When Al2GaP2As (010) (Imm2) (9.8 Å thick film) is calculated with r²SCAN+D3(BJ), the surface energy is 1.1 J/m2.
When GeSiO4 (110) (I41md) (6.5 Å thick film) is calculated with PBEsol+D3(BJ) (remark: doubtful: it includes the strain energy of another functional's geometry), the surface energy is 1.6 J/m2.
We ran CHGNet 0.3.0 (machine-learned potential) on the (10-10) surface of NiAs-type CrTe (P63/mmc) (7.1 Å film) and found that its surface energy is 0.2 J/m2.
When platinum (111) (4.6 Å thick film) is calculated with EAM (force field), the surface energy is 1.4 J/m2. Experiment gives Pt (Fm-3m) a mean surface energy of 2.28 J/m² (at the melting point).
When the (001) surface of B19 WIr (Pmma) (19.4 Å film) is calculated with optB86b-vdW (remark: doubtful: it includes the strain energy of another functional's geometry), the surface energy is 2.9 J/m2.
We ran WC on ditantalum pentoxide (010) (Cmmm) (19.7 Å thick film) (remark: doubtful: it includes the strain energy of another functional's geometry) and found that its surface energy is 0.8 J/m2.
We ran LDA on the (010) surface of PdSe2 (Pa-3) (9.4 Å film) and found that its surface energy is 0.5 J/m2.
We ran optB88-vdW on LiSbTe2 (10-10) (P-3m1) (7.4 Å thick film) and found that its surface energy is 0.4 J/m2.